Simulation summary

Calculations on CsAg3Cl4 (Pm-3m) with PBE+D3(BJ) (remark: doubtful: it includes the strain energy of another functional's geometry) yield a ΔE_mix vs. Fm-3m CsCl and Fm-3m AgCl of 251.4 meV atom⁻¹.